Computed values

According to transition-state theory on RPBE//r2SCAN+rVV10, the reaction Si-N-H* + TaCl5 → Si-N-TaCl4* + HCl (next cycle's ligand exchange; following N-H* + SiCl4 → N-SiCl3* + HCl and then N-SiCl3* + NH3 → N-SiCl2(NH2)* + HCl and then N-SiCl2(NH2)* + NH3 → N-SiCl(NH2)2* + HCl and then N-SiCl(NH2)2* + NH3 → N-Si(NH2)3* + HCl; the grafted Si is bonded to one NH of the surface) on β-Si$_{3}$N$_{4}$(0001) slab with 6.0 NH$_{2}$ and 6.0 NH surface sites per nm² (simulation box cross-sectional area: 1.50 nm2) (remark: r2SCAN+rVV10 missed its lab check on barriers; a higher saddle may lie on the way) has a log10 of the reaction rate per free site (s⁻¹) from the gas phase at 1 Torr and 400 °C of -6.2, a log10 of the rate constant (s⁻¹) for reaction from the adsorbed state at 100 °C of -4.1, a log10 of the rate constant (s⁻¹) for reaction from the adsorbed state at 200 °C of -0.7, a log10 of the rate constant (s⁻¹) for reaction from the adsorbed state at 300 °C of 1.6 and a log10 of the rate constant (s⁻¹) for reaction from the adsorbed state at 400 °C of 3.2.
At the transition-state theory on HSE06-D3(BJ)//r2SCAN+rVV10 with a ωB97M-V cluster correction level, the reaction O-H* + Si2Cl6 → O-Si(SiCl3)Cl2* + HCl (first ligand exchange; SiCl3 = trichlorosilyl) on dried amorphous SiO2, with strained, exposed Si and 1.4 free OH per nm² (simulation box cross-sectional area: 1.45 nm2) (remark: r2SCAN+rVV10 missed its lab check on barriers; one patch of a glass that a learned potential made) shows a log10 of the reaction rate per free site (s⁻¹) from the gas phase at 1 Torr and 100 °C of -1.8, a log10 of the reaction rate per free site (s⁻¹) from the gas phase at 1 Torr and 200 °C of -1.7, a log10 of the reaction rate per free site (s⁻¹) from the gas phase at 1 Torr and 300 °C of -1.6 and a log10 of the reaction rate per free site (s⁻¹) from the gas phase at 1 Torr and 400 °C of -1.5.
According to transition-state theory on RPBE//r2SCAN+rVV10, the etch step Cl2(g) → Cl (on a further Si) + Cl (on a further Si), with the surface's Si-Si and Si-Si parted, and Si-H formed (the first reaction of Cl2 near the Ge-Si back bond of (*Si)GeCl3) on Si(111) covered by 1 ML H (one per top Si atom) (periodic surface cell, 1.15 nm² in area) (remark: r2SCAN+rVV10 missed its lab check on barriers; another bond may react more easily) has a log10 of the reaction rate per free site (s⁻¹) from the gas at 1 Torr and 25 °C of -14.9, a log10 of the reaction rate per free site (s⁻¹) from the gas at 1 Torr and 250 °C of -7.5 and a log10 of the reaction rate per free site (s⁻¹) from the gas at 1 Torr and 600 °C of -3.5.
At the transition-state theory on rev-vdW-DF2//r2SCAN+rVV10 level, the reaction Ge-H* + ZnEt2 → Ge-ZnEt* + C2H6 (ligand exchange on a hydrogen-ended surface) on Ge(111):H with one H bonded to each outermost Ge (slab model with a 1.25 nm² lateral cell) (remark: not checked against measurements) shows a log10 of the reaction rate per free site in s⁻¹ from the gas at 1 Torr and 100 °C of -8.4, a log10 of the reaction rate per free site in s⁻¹ from the gas at 1 Torr and 200 °C of -6.4, a log10 of the reaction rate per free site in s⁻¹ from the gas at 1 Torr and 300 °C of -5.1, a log10 of the reaction rate per free site in s⁻¹ from the gas at 1 Torr and 400 °C of -4.1, a log10 of the rate constant in s⁻¹ from the adsorbed state at 100 °C of -0.8 and a log10 of the rate constant in s⁻¹ from the adsorbed state at 200 °C of 2.1.
At the transition-state theory on RPBE//r2SCAN+rVV10 level, the etch step Cl2(g) → Cl (on a further Ge) + Cl (on a further Si), with the surface's Si-Ge parted (the first reaction of Cl2 near the Si-Ge dimer bond of (*Ge)2(*GeH)SiH) on Si0.5Ge0.5(100)-(2×1), with one H on each dimer atom (near the site: one Ge atom starts bonded to H at 1.54, Si at 2.40, Si at 2.41, Si at 2.44 Å, 1.22 nm² cell) (remark: r2SCAN+rVV10 missed its lab check on barriers; another bond may react more easily; one random arrangement of the alloy) shows a log10 of the reaction rate per free site (s⁻¹) from the gas at 1 Torr and 25 °C of -5.7, a log10 of the reaction rate per free site (s⁻¹) from the gas at 1 Torr and 250 °C of -2.2 and a log10 of the reaction rate per free site (s⁻¹) from the gas at 1 Torr and 600 °C of -0.2.